ZnSc2Se4 [R3m] | vdW-DF3-opt2 (remark: doubtful: it includes the strain energy of another functional's geometry) | formation energy per atom -1.26 eV per atom